Computed values

## Li2SiO3 [Cmc21]
DFT (LDA) results
maximum distance from Li to its first-shell neighbors: 2.098 Å

## FeLi₂O₃ [Cmc2₁], ε_biax = +2% in the (100) plane
DFT-PBEsol results
maximum distance from Li to its first-shell neighbors: 2.045 Å
lattice strain perpendicular to the (100) planes: -1.237 %

## LiBi [P4/mmm], +2.4% uniaxial strain along [100]
DFT-PBEsol results
maximum distance from Li to its first-shell neighbors: 3.410 Å

## Li4SnSiP4 [Amm2], at 3 GPa
DFT-PBEsol results
maximum distance from Li to its first-shell neighbors: 2.548 Å
ΔV/V0: -6.450 %